Calculated properties

Interstitial Ti (Ti<sub>i</sub>) in 4H-silicon carbide (4H polytype, charge +1, spin 3/2, about C3v symmetry, nucleus: C with 4 Si at 1.84 to 1.98 Å and 1 Ti at 2.12 Å, 2.12 Å from the atom with the most spin, mean of 3 alike) was studied in DFT-HSE06, where its isotropic ¹³C hyperfine coupling a equals -2.23 MHz, its axial ¹³C hyperfine coupling b (A∥ = a + 2b) equals -1.24 MHz, its net spin on the atom (in its Voronoi cell) equals 0.140 electrons and its net p spin on the atom (in its PAW sphere) equals 0.045 electrons.